DFT results

rev-vdW-DF2 predicts that Rh3P2 (P-4m2, no. 115) (remark: not checked against measurements; has imaginary modes) has a formation enthalpy at 298 K including harmonic vibrational contributions, with solid Rh and black phosphorus as reference states of -0.663 eV per atom.
r²SCAN with spin–orbit coupling predicts that RuSn2 (I4/mcm) (r2SCAN structure) has a product of bulk resistivity and electron mean free path for current along a, with constant mean free path of 10.2 ×10⁻¹⁶ Ω m², a ρλ along the c axis at constant λ of 13.7 ×10⁻¹⁶ Ω m² and a resistivity scaling figure of merit ρλ (constant-λ approximation, from orientation-averaged σ) of 11.2 ×10⁻¹⁶ Ω m².
ωB97X-D3(BJ) gives the gas-phase formation of MoHCl4 and SiCl(CH3)3 from MoCl5 and SiH(CH3)3 via ligand exchange an activation entropy at 298 K and 1 bar relative to the separated reactants on the doublet surface of -173.2 J/(mol K) and a zero-point energy of the doublet transition state relative to the separated reactants of 4.1 kJ mol⁻¹.
RPBE ΔSCF on r²SCAN+rVV10 geometries predicts that a C atom (bonded to 3 H and C; one of 2 alike) of intact adsorbed Ru(EtCp)2 on Ru(0001), with a quarter layer of O in hcp hollows (2×2) (coverage 0.99 per nm²) (remark: not checked against measurements; the hole is probably overscreened in this small cell) has a core-level C 1s binding-energy shift (relative to C bonded to 3 H and C in gaseous Ru(EtCp)2, after adding the adsorbate-free surface's work function) of -0.24 eV.
LC-ωPBE-D3(BJ)/SMD//B3LYP-D4 with no outer waters predicts that the aqueous equilibrium [Al(H2O)6]³⁺ + C6H6NO6³⁻ ⇌ [Al(C6H6NO6)(H2O)2] + 4 H2O (ligand, in any protonation state: nitrilotriacetate) (remark: the same calculation in ωB97M-V/SMD missed its lab check; the method's mean absolute error on like measurements is 8.8 log units) has a log stability constant (log₁₀ K) at 25 °C of 49.3.
PBE0-D3(BJ)//ωB97X-D3(BJ) predicts that the gas-phase dissociative ionization e⁻ + Ga(NEt2)2 → Ga(NEt2) + NEt2⁺ (rearranged) + 2 e⁻ (remark: not checked against measurements) has a thermodynamic threshold energy at 0 K of 6.15 eV.
HSE06 gives Mn on S's site in free-standing monolayer 2H-WS2 (remark: may be a broken-symmetry spin state; such sites, shapes and spins missed their lab check) a total spin magnetisation (q = 0) of 3 μB and a total spin magnetisation (q = -1) of 4 μB.
r2SCAN gives layered hexagonal phase of AlN containing zinc at 8.33% and silicon at 8.33% of the cation sites, constrained to stay flat (wz (0001) in-plane lattice, ε∥ = -3%, 1 SQS, Al40Zn4Si4N48) (remark: not checked against measurements) a unit-cell edge length a of 3.012 angstrom and a unit-cell dimension along the c axis of 4.977 angstrom.
rev-vdW-DF2 predicts that MoF* + H* → Mo* + HF* on Mo(110) (remark: this method missed its lab check; the saddle is only one stage's, and another may be higher; DFT didn't follow the whole path) has an activation barrier with respect to the separately adsorbed reactants of 1.85 eV.
rev-vdW-DF2 gives Si3H8* dissociation to SiH3SiH2SiH2* + H* over Si-precovered, Si-terminated CoSi2(111) (16.1 adatoms/nm²) (simulation cell of 1.12 nm² in the surface plane) (remark: this method missed its lab check on clean surfaces' barriers; the clean surface's value is doubtful) a transition-state destabilisation relative to the clean surface, both energies referenced to the gas (positive = less stable) of 0.28 eV.
rev-vdW-DF2//r²SCAN+rVV10 predicts that the reaction CH3* + H* → CH4(g) (recombinative desorption) at two bonded surface atoms (Ge-CH3 and Ge-H) on otherwise H-terminated Ge(110) (1.36 nm² slab cell) (remark: not checked against measurements; the surface rearranged as it relaxed) has a ΔE_rxn (separated products) of 0.59 eV, a reaction energy, final state = products on the surface before desorption of 0.45 eV and a desorption energy of the gaseous product of 0.14 eV.
r2SCAN gives S on O's site in InGaZnO4 (P2/m) (with its cations ordered, on the O site with 2 Ga + 2 Zn neighbours at a mean 1.99 Å, net spin 1 μB at charge +3 and 0 μB at charge +2, in a metastable form at charge +3) (remark: one charge is never the lowest (negative U); an unsure charge correction; one charge would lose its carrier to a band; such energies were too low in their lab check) a vertical PL energy, conduction band electron captured by the defect at q = +3 of 1.59 eV and a vertical valence-band-to-defect transition energy, initial charge +3 of 0.20 eV.
r²SCAN+rVV10 predicts that SiMe3(OH) adsorbed on bare Ir(111) (molecular adsorption, coverage 0.98 nm⁻²) has a Q_Bader(adsorbate), net of 0.07 e and a work function change upon adsorption of -1.22 eV.
rev-vdW-DF2 gives an ordered monolayer of the carboxylic acid C13H10O2 (R-COOH → RCOO* + H*, R = biphenyl-4-yl, H* on a surface anion) on pristine Cu2O(111) (coverage 3.23 molecules nm⁻², 1 per surface cell) (remark: this kind of calculation missed its lab check; such changes were mostly too negative; a non-stoichiometric surface may be more stable; protons moved, so the layer isn't quite the equation's product; includes a rearrangement of the surface) a work function change upon coating (vacuum level shift, no band bending) of -1.56 eV.
LAK on r²SCAN geometries predicts that an O atom (bonded to 3 In and 1 Zn; 2.16 Å from the defect) at interstitial H (charge +1; as a hydroxyl; nearest metals Zn at 2.3 Å, Zn at 2.5 Å, Zn at 2.5 Å, In at 2.6 Å and In at 2.7 Å) in In-Ga-Zn oxide (amorphous, 3:1:2 metal atomic ratio) (remark: such values missed their lab check; a learned potential made the glass; the sign means little, as η is near 1) has a nuclear quadrupole coupling constant C_Q of ¹⁷O of -2.54 MHz.
ωB97M(2)//PBE0-D3(BJ) predicts that the gas-phase reaction CH3F → CH2F + H (remark: not checked against measurements) has an enthalpy change for the reaction at 298 K of 422.6 kJ mol⁻¹.
transition-state theory on HSE06-D3(BJ)//r²SCAN+rVV10 with a ωB97M-V cluster correction predicts that the etch step (*O)SiF3 + HF(g) → *OH + SiF4(g) (HF breaking the last Si-O back bond) on α-cristobalite SiO2(101) with 4.9 single silanols per nm² (1.63 nm² cell) (remark: r2SCAN+rVV10 missed its lab check on barriers) has a log10(r/s⁻¹) for barrier crossing per vacant site from the gas at 1 Torr and 25 °C of -9.4, a log10(r/s⁻¹) for barrier crossing per vacant site from the gas at 1 Torr and 250 °C of -4.4, a log10(r/s⁻¹) for barrier crossing per vacant site from the gas at 1 Torr and 600 °C of -1.7, a log10(k/s⁻¹) for barrier crossing from the adsorbed state at 25 °C of -8.1, a log10(k/s⁻¹) for barrier crossing from the adsorbed state at 250 °C of 0.6 and a log10(k/s⁻¹) for barrier crossing from the adsorbed state at 600 °C of 5.2.
ωB97M-V//ωB97X-D3(BJ) gives the F⁻ + Rh(OH)⁺ ion-pair channel of gas-phase RhF(OH) under electron impact (remark: not checked against measurements; a ground state's spin is unsure) a thermodynamic threshold energy at 0 K of 9.40 eV.
r²SCAN+rVV10 predicts that SiMe3(OH) adsorbed on bare TiN(100) (molecular adsorption, coverage 0.86 nm⁻²) has a surface deformation energy of 0.05 eV, a deformation energy of the adsorbate of 0.07 eV, an interaction term of the adsorption energy, with adsorbate and surface in their deformed geometries of -1.18 eV and a ΔEc,nl on adsorption (nonlocal dispersion term) of -0.43 eV.
LC-ωPBE-D3(BJ)/SMD//B3LYP-D4 predicts that the Zr-O bond-breaking reaction in wet etching of Zr silicate by aqueous HCl (cluster model Zr(OH)3-OSi(OH)3) (1 M pre-complexed etchant, +3 explicit H2O, new metal-ligand bond forms first) (remark: this method missed its lab check; includes the metal's uptake of water; the metal may hold too few waters; forms with a further bridge, which can be much lower, were left out) has a ΔGRC relative to isolated reactants (T = 25 °C) of -73.7 kJ mol⁻¹, a Gibbs free energy of the first transition state (Zr-Cl bond formation) relative to the separated reactants at 25 °C of -35.6 kJ mol⁻¹, a relative Gibbs energy of intermediate 1 (bond intact, new group other than H2O on the metal center, 25 °C, separated reactants = 0) of -69.9 kJ mol⁻¹, a Gibbs free energy of the second transition state (H transfer) relative to the separated reactants at 25 °C of -34.7 kJ mol⁻¹, a relative Gibbs energy ΔG of INT2 (bond uncleaved, incoming non-water group bound to the metal, 25 °C, separated reactants as zero) of -31.3 kJ mol⁻¹ and a free energy of the product complex with respect to the isolated reactants at 25 °C of -45.4 kJ mol⁻¹.
r²SCAN ΔSCF on HSE06 geometries gives the mean line of the regular O atoms inside the amorphous HfO2 in a stack of Al-doped HfO2/SiO2 on Si(001) (remark: one small model of the interface; includes this model's interface dipole) an O 1s binding energy minus its mean inside the amorphous SiO2 on the top side of the channel of -1.03 eV.
HSE06 ΔSCF on r²SCAN geometries gives a Sc-for-Sn substitution in tetragonal rutile stannic oxide (charge -1, atom: O with 2 Sn at 2.02 to 2.04 Å and 1 Sc at 2.10 Å, 2.1 Å from the defect) (remark: such values missed their lab check) an O 1s core-level binding energy shift from the defect-free crystal of -0.88 eV.
PBEsol on HSE06 geometries gives interstitial Fe in alpha-Al2O3 (R-3c) (charge 0, spin 1, about S6 symmetry, nucleus: Al with 6 O at 1.87 to 2.05 Å and 1 Fe at 2.13 Å, 2.13 Å from the atom with the most spin, mean of 2 alike) a quadrupole coupling constant CQ(²⁷Al) of -10.7 MHz and an atomic spin population (Voronoi partitioning) of -0.022 electrons.
B2GP-PLYP-D3(BJ)//ωB97X-D3(BJ) predicts that the gas-phase dissociative ionization e⁻ + Se(vinyl)Cl → Se(vinyl) + Cl⁺ + 2 e⁻ (remark: not checked against measurements) has a thermodynamic threshold energy at 0 K of 15.37 eV.